Computed values

ilmenite-type MgSnO3 / r2SCANh / calculated smallest direct gap: 4.220 eV